We ran r2SCAN+rVV10 on the etch step *Ga + *OH + HCl(g) → *Ga-Cl + H2O(g) (HCl turning OH into H2O) on GaAs(110) passivated by one OH on each outermost Ga and one H on each outermost As (1.35 nm² supercell) (remark: the saddle covers only a later part of the step; the surface is metastable, as it has a lower form) and found that its Ga-Cl distance at the transition state (a bond that the reaction forms) is 3.07 Å, its O-H distance at the transition state (a bond that the reaction forms) is 0.99 Å, its Cl-H distance at the transition state (a bond that the reaction breaks) is 2.03 Å, its O-Ga distance at the transition state (a bond that the reaction breaks) is 1.95 Å and its lower bound on the transition state's imaginary frequency is 62 cm-1.